When Cd₁₁In (Amm2, no. 38) is calculated with DFT (r2SCAN), the energy of formation is 0.01 eV per atom.

When Ca₂Pd₃Ge (R3̄m, no. 166) is calculated with DFT (r2SCAN), the root-mean-square Fermi velocity is 6.88 10⁵ m/s, the plasma frequency along a is 3.44 eV, the plasma frequency along b is 3.44 eV and the plasma frequency along c is 5.33 eV.

We ran hybrid DFT (HSE06) on ThRu₂P₂ (Pnma, no. 62) and found that its calculated band gap is 0.56 eV.

We ran DFT (r2SCAN) on B3 magnesium telluride and found that its energy of formation is -1.06 eV per atom. When MgTe (phase not stated) is measured, the formation enthalpy is -50 kcal/mol (298 K).

We ran DFT (r2SCAN) on Ra₂BaO₃ (P3̄m1, no. 164) and found that its energy of formation is -2.60 eV per atom.

We ran r²SCAN+rVV10 on a (211)-oriented surface of Si₂BP (I4̄2d, no. 122) (remark: may be polar) and found that its surface energy is 1.97 J/m².

We ran r²SCAN+rVV10 on the (21-31) surface of BaAu5 (P6/mmm) and found that its surface energy is 1.01 J/m².

When Ga4SnSb2Te (I-42m) is calculated with r²SCAN+rVV10, the energy of formation is -0.18 eV per atom.

When CaGe₂O₃ (Pnma, no. 62) is calculated with HSE06+D3, the net moment is 0.00 μB per atom.

When FeSi-type ruthenium monosilicide is calculated with G0W0@r²SCAN, the calculated excess of the least direct gap over the band gap by G0W0, before the exciton is 0.12 eV.

When Ba₂SrY₂Cu₂PtO₁₀ (C2/m, no. 12) is calculated with r²SCAN+U, the free path beyond which half of the heat is carried at 300 K by the Boltzmann equation in r2SCAN+U is 23.7 nm, the share of the heat-carrying phonons' scattering that is by four-phonon collisions at 300 K by the Boltzmann equation in r2SCAN+U is 7.4 % and the share of the lattice thermal conductivity in r2SCAN+U at 300 K that is left in grains of 50 nm is 65.1 %.

We ran DFT (r2SCAN) on 2H-cuprous ferrite (P6₃/mmc, no. 194) and found that its energy of formation is -1.22 eV per atom. As measured, CuFeO2 (hexagonal) has a formation enthalpy of -513 kJ/mol, or -1.329 eV/atom (298 K).

When a (101̄1)-oriented surface of cesium tetrafluoroaluminate (P6̄2m, no. 189) is calculated with r²SCAN+rVV10, the surface energy is 0.50 J/m².

When Li₂CeP₂ (P3̄m1, no. 164) is calculated with r²SCAN+rVV10, the net moment is 0.00 μB per atom.

When a (101̄3)-oriented surface of ScHf₂C₃ (P3̄m1, no. 164) is calculated with DFT (r2SCAN), the surface energy is 2.21 J/m².

We ran phonons alone in PBEsol, with the spins held in order, at 300 K on Fe2Co3Al (P-3m1) and found that its phonon-limited resistivity at 300 K is 5.15 μΩ cm and its phonon-limited mean free path of electrons at 300 K is 27.5 nm.